DFT results

Compound & Symmetry & System & Theory & Remark & log10 of the vacancy concentration per host atom required to trap 50% of the P at 100 °C & log10 of the vacancy concentration per host atom required to trap 50% of the P at 400 °C & log10 of the vacancy concentration per host atom required to trap 50% of the P at 800 °C \\
\hline
orthorhombic TiSi (titanium monosilicide) & No. 62 & P trapped at a vacancy of Si & RPBE on rescaled r²SCAN geometries & not checked against measurements & -77.6 & -43.2 & -27.2 \\